formula & symmetry & method & remark & result \\
\hline
GaHg$_{2}$LiS$_{4}$ & I$\bar{4}$2m, #121 & r2SCAN shifted to the HSE06 gap & - & computed optical absorption onset relative to E$_{g}$ 0.03 eV; E$_{onset}$ (direct absorption, α = 10/μm) 3.14 eV; optical absorption coefficient for vertical transitions at a wavelength of 589 nm 2.2 per μm; maximum theoretical PV efficiency for a 0.5-micrometer-thick absorber (direct absorption only) 21.8 % \\
Nb$_{4}$Ta$_{4}$Mn$_{4}$MgO$_{24}$ & P2, #3 & r2SCAN+U shifted to the HSE06 gap & - & computed optical absorption onset relative to E$_{g}$ 0.07 eV; E$_{onset}$ (direct absorption, α = 10/μm) 1.59 eV; optical absorption coefficient for vertical transitions at a wavelength of 589 nm 4.9 per μm; maximum theoretical PV efficiency for a 0.5-micrometer-thick absorber (direct absorption only) 30.2 % \\
TlErS2 & R-3m & r2SCAN+rVV10 shifted to the HSE06 gap & 4f levels left out & computed optical absorption onset relative to E$_{g}$ 1.35 eV; E$_{onset}$ (direct absorption, α = 10/μm) 3.68 eV; optical absorption coefficient for vertical transitions at a wavelength of 589 nm 0.00 per μm; maximum theoretical PV efficiency for a 0.5-micrometer-thick absorber (direct absorption only) 1.3 % \\
FeMgB$_{14}$ & Imma, #74 & r2SCAN shifted to the HSE06 gap & - & computed optical absorption onset relative to E$_{g}$ 0.30 eV; E$_{onset}$ (direct absorption, α = 10/μm) 1.98 eV; optical absorption coefficient for vertical transitions at a wavelength of 589 nm 14 per μm; maximum theoretical PV efficiency for a 0.5-micrometer-thick absorber (direct absorption only) 21.8 % \\
ordered ZrSe$_{1.5}$S$_{0.5}$ & Pmn2$_{1}$, #31 & r2SCAN+rVV10 shifted to the HSE06 gap & - & computed optical absorption onset relative to E$_{g}$ 0.64 eV; E$_{onset}$ (direct absorption, α = 10/μm) 1.98 eV; optical absorption coefficient for vertical transitions at a wavelength of 589 nm 14 per μm; maximum theoretical PV efficiency for a 0.5-micrometer-thick absorber (direct absorption only) 19.8 % \\
C38H38O2 & P-1 & r2SCAN+rVV10 shifted to the HSE06 gap & - & computed optical absorption onset relative to E$_{g}$ 0.04 eV; E$_{onset}$ (direct absorption, α = 10/μm) 1.99 eV \\
GeSb$_{4}$Te$_{6}$S & P$\bar{3}$m1, #164 & r2SCAN+rVV10 shifted to the HSE06 gap & - & computed optical absorption onset relative to E$_{g}$ 0.13 eV; E$_{onset}$ (direct absorption, α = 10/μm) 1.03 eV; optical absorption coefficient for vertical transitions at a wavelength of 589 nm 120 per μm; maximum theoretical PV efficiency for a 0.5-micrometer-thick absorber (direct absorption only) 12.7 % \\
C$_{6}$H$_{10}$Ag$_{2}$I$_{2}$N$_{2}$S$_{2}$ & P$\bar{1}$, #2 & r2SCAN+rVV10 shifted to the HSE06 gap & - & computed optical absorption onset relative to E$_{g}$ 0.25 eV; E$_{onset}$ (direct absorption, α = 10/μm) 2.65 eV; optical absorption coefficient for vertical transitions at a wavelength of 589 nm 0.060 per μm; maximum theoretical PV efficiency for a 0.5-micrometer-thick absorber (direct absorption only) 15.6 % \\
Cd$_{2}$P$_{3}$I & C2/c, #15 & r2SCAN shifted to the HSE06 gap & - & computed optical absorption onset relative to E$_{g}$ 0.57 eV; E$_{onset}$ (direct absorption, α = 10/μm) 2.60 eV; optical absorption coefficient for vertical transitions at a wavelength of 589 nm 0.00 per μm; maximum theoretical PV efficiency for a 0.5-micrometer-thick absorber (direct absorption only) 11.1 % \\
Pm$_{2}$PrLi$_{3}$Te$_{6}$ & C2/m, #12 & r2SCAN+rVV10 shifted to the HSE06 gap & 4f levels left out & computed optical absorption onset relative to E$_{g}$ 1.22 eV; E$_{onset}$ (direct absorption, α = 10/μm) 2.60 eV; optical absorption coefficient for vertical transitions at a wavelength of 589 nm 0.0061 per μm; maximum theoretical PV efficiency for a 0.5-micrometer-thick absorber (direct absorption only) 5.3 % \\
ZnErRbTe$_{3}$ & Cmcm, #63 & r2SCAN+rVV10 shifted to the HSE06 gap & 4f levels left out & computed optical absorption onset relative to E$_{g}$ 0.22 eV; E$_{onset}$ (direct absorption, α = 10/μm) 2.91 eV; optical absorption coefficient for vertical transitions at a wavelength of 589 nm 0.00 per μm; maximum theoretical PV efficiency for a 0.5-micrometer-thick absorber (direct absorption only) 14.1 % \\
Np$_{3}$PbCs$_{2}$S$_{8}$ & R3m, #160 & r2SCAN+rVV10 shifted to the HSE06 gap & - & computed optical absorption onset relative to E$_{g}$ 0.14 eV; E$_{onset}$ (direct absorption, α = 10/μm) 2.77 eV; optical absorption coefficient for vertical transitions at a wavelength of 589 nm 0.00 per μm; maximum theoretical PV efficiency for a 0.5-micrometer-thick absorber (direct absorption only) 13.5 % \\